DFT results

[HSE06 on r²SCAN geometries] amorphous In-Zn mixed oxide with a molar In-to-Zn ratio of 2:1, O atom (bonded to 3 In and 1 Zn; 3.50 Å from the defect) at an O vacancy holding two H (charge +2; as one H on metal and a hydroxyl; the missing O was bonded to 1 In and 2 Zn; nearest metals Zn at 1.7 Å, In at 2.1 Å, Zn at 2.5 Å, In at 3.4 Å and In at 3.5 Å) (remark: such values missed their lab check; a learned potential made the glass): quadrupole coupling C_Q of ¹⁷O = 1.43 MHz
[r²SCAN+rVV10] Pt monomer on Al(100): distance to the nearest Al atom (at the easiest hop's saddle) = 2.29 Å, height above the clean surface's outermost atom (at the easiest hop's saddle) = 1.53 Å, Bader charge (at the easiest hop's saddle) = -1.58 e, magnitude of its Hirshfeld spin moment (at the easiest hop's saddle) = 0.00 μB
[harmonic transition-state theory on r²SCAN+rVV10//rev-vdW-DF2] the reaction BH2N(C(CH3)(NCH3))(CH3)* → BHN(C(CH3)(NCH3))(CH3)* + H* on Ru(10-11) (remark: the same calculation in rev-vdW-DF2 missed its lab check on barriers): log10 of the backward rate constant in s⁻¹ (300 °C, per site at unit coverages) = 8.1, log10 of the reaction probability per collision from the gas (300 °C) = 0.0
[r²SCAN+rVV10] ferroelectric t-BaTiO3(001) (space group P4mm) between O-terminated RuO2(110) electrodes in short circuit, 11 cation planes thick, ending in TiO2, rutile RuO2 strained to fit the film, abrupt single-domain model, polarity named as it started, at the interface that the polarization points away from (remark: not checked against measurements; the film didn't stay uniform, so its phase and any polarization are only the starting ones): distance from the film's outermost cations to the electrode's first plane = 1.77 Å, buckling of the electrode's first plane = 0.05 Å, Bader charge of the nearer half of the electrode = -0.13 e/nm², mean Bader charge of the film's outermost O = -1.12 e, greatest height of the film's O beyond its outermost cations = 1.00 Å
[r²SCAN+rVV10//rev-vdW-DF2] the reaction Al(CH3)3(g) + 1/3 [CuCl]3(g) → Cu(s) + Al(CH3)2Cl(g) + CH3(g) (remark: this method missed its lab check, putting depositions too far uphill): electronic reaction energy = 0.05 eV, reaction free energy with each gas at 1 bar (200 °C) = -0.43 eV, reaction free energy with each gas at 1 bar (300 °C) = -0.52 eV, reaction free energy with each gas at 1 bar (400 °C) = -0.61 eV
[r²SCAN+rVV10] clean (111) surface of rhodium, surface Rh atom (bonded to 9 Rh, and to C and Ni of the adsorbate; 0.2 Å above the adsorbate-free surface's top heavy atom; one of 2 alike) beside the adsorbed product of the step Ni(CO)4 → Ni(CO)3* + CO*, coverage 1.01 per nm² (remark: the product may have lower forms): shortest bond length Rh-Rh = 2.66 Å, longest bond length Rh-Rh = 2.79 Å, bond length Rh-C (to the adsorbate) = 1.93 Å, bond length Rh-Ni (to the adsorbate) = 2.52 Å
[r²SCAN on HSE06 geometries] diamond cubic Si, Sb_Si-Au_Si pair, charge 0, spin 1, about C3v symmetry, nucleus: Si with 3 Si at 2.31 to 2.35 Å and 1 Au at 2.39 Å, 2.39 Å from the atom with the most spin, mean of 3 alike (remark: the ground state is unsure): net spin on the atom (in its Voronoi cell) = 0.247 electrons
[optB86b-vdW on r²SCAN geometries] ZrC (Fm-3m), Zn on C's site, rich limits set by the pure elements or spontaneous vacancies, ignoring other compounds (remark: not checked against measurements): solution energy (Zr-rich, Zn from bulk Zn) = 1.89 eV, solution energy (C-rich, Zn from bulk Zn) = 3.08 eV
[HSE] B-Nb2O5 (C2/c), vanadium (V, which isn't a vacancy) on Nb's site (remark: this charge state isn't settled): distance from the V atom to its nearest neighbour, O (charge +4) = 1.59 Å, displacement of the V atom from the lattice site (charge +4) = 0.41 Å
[r²SCAN] Re diffusion along the Σ5(310)[001] STGB in fcc Ir (remark: this method missed its lab check; may depend on the cell's width): activation energy including any defect formation (along [1-30]) = 2.86 eV
[ωB97X-D3(BJ)] gas-phase abstraction Mo(PhMe)2 + H → Mo(cyclo[C(CH2)CHCHCHCHCH])(PhMe) + H2: Hirshfeld charge on the Mo in the first product = 0.39 e, H-H distance (new bond in the second product) = 0.76 Å, H-H Mayer bond order (new bond in the second product) = 1.00
[HSE] wurtzite AlN (P63mc), interstitial N, net spin 2 μB at charge +1 and 1 μB at charge 0 (remark: such energies were too low in their lab check): vertical emission energy if radiative (electron capture at charge +1) = 2.16 eV, vertical photoionization energy (electron release from charge 0) = 4.69 eV, vertical emission energy if radiative (hole capture at charge 0) = 0.90 eV, vertical photoionization energy (hole release from charge +1) = 3.44 eV
[r²SCAN+rVV10//rev-vdW-DF2] reaction Si2Cl6* → 2 SiCl3* on Ni/Si-terminated NiSi(111) precovered with 2.6 PF3 per nm², 1.16 nm² cell (remark: the same calculation in rev-vdW-DF2 missed its lab check on clean surfaces' barriers; only an estimate, as no saddle converged; the clean surface's value is doubtful; further bonds break past the saddle; it binds differently on the clean surface): energy of the transition state less that on the clean surface, both relative to the gas = 0.64 eV
[r²SCAN] amorphous Ga-Zn mixed oxide with a molar Ga-to-Zn ratio of 5:1, O atom (bonded to 3 Ga; 2.54 Å from the defect) at an O vacancy (charge +2; the missing O was bonded to 2 Ga and 1 Zn; nearest metals Ga at 2.1 Å, Ga at 2.5 Å, Zn at 2.6 Å, Ga at 2.9 Å and Ga at 3.3 Å) (remark: not checked against measurements; a learned potential made the glass; includes a lasting rearrangement of the glass; without the cell's charged background, about 0.2 eV higher per unit of positive charge; with the core hole its sign may differ): initial-state O 1s binding-energy shift (relative to its element's mean in the defect-free film) = 0.47 eV, initial-state O 1s binding-energy shift (relative to the same atom without the defect) = 0.07 eV
[HISS] missing Mo atom near the interface between an amorphous SiO2 overlayer and monolayer MoS2, 3.1 Å into the monolayer MoS2 from interface 1, at a site bonded to 6 S (remark: one site in one model; one charge is only metastable; includes a wider rearrangement of the stack; the carrier is trapped on other atoms nearby; not converged with the cell's size; a broken-symmetry spin state; the same calculation in HSE06 missed its lab check): transition level above valence band of monolayer MoS2 (-2/-3) = 2.48 eV
[HSE] ZrO2 with the monoclinic P21/c structure and dual cation substitution by Y (6.25%) and W (3.12%), stress-free, one quasi-random Zr29Y2WO64 cell (remark: not checked against measurements): mean optical permittivity = 4.51